Task: estimate the optB88-vdW//rev-vdW-DF2 result for CF3C(O)CC(CF3)O* dissociation into CC(CF3)O* and CF3CO* on Ir(111) (remark: not checked against measurements).
Answer: reaction energy with each species adsorbed separately -0.11 eV

Task: estimate the r2SCAN molecular dynamics result for a recoil event initiated on the oxygen sublattice of HfO2 (monoclinic baddeleyite structure, axes a < b < c, β = 99°, bonded to 3 Hf, 192-atom cell at 0 K, kicked about 3° off the line of one of its bonds, away from that neighbour, 33° from pointing at a bonded neighbour, 112° from the c axis, on a line that passes 1.0 Å from the O atom 2.3 Å ahead).
Answer: peak displacement of the struck atom (11.9 eV recoil) 1.13 Å, peak displacement of the struck atom (17.2 eV recoil) 1.23 Å, peak displacement of the struck atom (24.8 eV recoil) 2.04 Å, peak displacement of the struck atom (27.1 eV recoil) 2.63 Å and peak displacement of the struck atom (29.7 eV recoil) 4.16 Å

Task: estimate the ωB97X-D3(BJ) result for gaseous ScCl3(SMe2) (name: trichloro(dimethyl sulfide)scandium).
Answer: zero point energy (ZPE) 2.234 eV

Task: estimate the rev-vdW-DF2 result for the Al(111) slab with a single Ag-for-Al substitution at 2.4 Å depth (remark: this method missed its lab check on pure metals).
Answer: substitutional formation energy E_form (Ag supplied by solid silver, Al removed to solid aluminum) 0.09 eV and segregation energy E_seg with respect to the same type of site at a depth of 4.7 Å (negative if this site is favoured) -0.02 eV

Task: estimate the PBE0-D3(BJ) result for the gas-phase reaction Hf(MeCp)(OEt)3 → Hf(MeCp)(OEt)2 + OEt (remark: not checked against measurements).
Answer: ΔH_diss(298 K) of the bond 444.7 kJ/mol and reaction entropy at 298 K and 1 bar 199 J/(mol K)

Q: What does ωB97M-V//ωB97X-D3(BJ) give for the gas-phase dissociation GeMe2Br2⁻ → GeMeBr2 + CH3⁻ (remark: not checked against measurements)?
A: The ΔE of dissociation at 0 K is 4.18 eV.

Task: estimate the PBEsol ΔSCF on HSE06 geometries result for a Si atom (bonded to 1 H at 1.46 Å and 3 N at 1.72 to 1.75 Å; 6.8 Å into the amorphous Si3N4 from the interface) in a stack of SiO2 on the Si3N4 substrate (remark: atoms' shifts narrowly missed their lab check; one small model of the interface; the frozen core made Si's shifts 12% too large in test molecules).
Answer: Si 2p BE shift (reference: mean peak position inside the amorphous Si3N4 film) -0.52 eV, Si 2p BE shift due to initial-state effects, relative to the average BE inside the a-Si3N4 layer -0.55 eV and ΔBE(Si 2p) from final-state screening (vs. a-Si3N4 interior average) 0.03 eV

Q: What does r²SCAN give for an O atom (bonded to 2 In and 1 Ga; to 2 In, 1 Ga and 1 Zn without the defect; 2.59 Å from the defect) at an O vacancy (charge 0; the missing O was bonded to 2 In, 1 Ga and 1 Zn; nearest metals In at 2.1 Å, Zn at 2.2 Å, In at 2.3 Å, Ga at 2.4 Å and Zn at 3.3 Å) in amorphous InGaZnO4 (remark: such values missed their lab check; a learned potential made the glass; the sign means little, as η is near 1)?
A: The electric quadrupole coupling constant C_Q of the O-17 nucleus is 3.12 MHz and the quadrupolar asymmetry parameter ηQ is 0.92.

Q: What does r²SCAN give for a Zn atom (with a share of the trapped electrons; neighbours O at 1.97, 1.99 and 2.43 Å; nearest metal Zn at 2.42 Å; 3.52 Å from the defect) at interstitial H (charge -1; as a hydroxyl; nearest metals Zn at 2.6 Å, In at 2.7 Å, In at 2.7 Å, In at 2.8 Å and Zn at 3.0 Å) in a-InGaZnO (In:Ga:Zn = 2:1:2) (remark: not checked against measurements; a learned potential made the glass; metals trap two of the electrons, and in HSE06 such forms are almost never as stable as charge +1; includes a lasting rearrangement of the glass; without the cell's charged background, about 0.2 eV higher per unit of positive charge; with the core hole its sign may differ)?
A: The initial-state ΔBE(Zn 1s) vs. the Zn mean in the defect-free film is 0.93 eV and the initial-state Zn 1s core-level shift (CLS) from the same atom's binding energy in the pristine structure is 0.66 eV.

Task: estimate the detailed balance with unit sticking on r2SCAN+rVV10//rev-vdW-DF2 result for CH3Br* on the N-terminated ε-TaN(10-11) surface (remark: the same calculation in rev-vdW-DF2 missed its lab check on binding energies).
Answer: log₁₀ of the desorption rate coefficient in s⁻¹ at 200 °C 0.9, log₁₀ of the desorption rate coefficient in s⁻¹ at 300 °C 3.3 and log₁₀ of the desorption rate coefficient in s⁻¹ at 400 °C 5.0

Q: What does DD-PBE0 on HSE06 geometries give for tungsten in an interstitial position (W(i)) in sapphire (Al2O3) (charge +1, spin 1/2, about Ci symmetry, nucleus: Al with 6 O at 1.83 to 1.98 Å, 3.68 Å from the atom with the most spin, mean of 2 alike)?
A: The local spin population from Voronoi analysis is 0.002 electrons.

Task: estimate the transition-state theory on r2SCAN+rVV10 result for MoF6 adsorbed on a full inhibitor layer of 3-hexyne (bound by hexyne → C6H9* + ½ H2; 2.8 per nm²) on bare TiN(100) (1.78 nm² cell, gas at 10 Pa) (remark: not checked against measurements; its electronic state is in doubt; with estimated vibrations).
Answer: log10 of the equilibrium fractional coverage by the intact molecule at 400 °C, ignoring reactions 0.0